At the r²SCAN+rVV10 level, AgAu(OH)2 (P-1) shows a ρ of 8.13 g cm⁻³ and an atomization energy per atom of 3.42 eV atom⁻¹.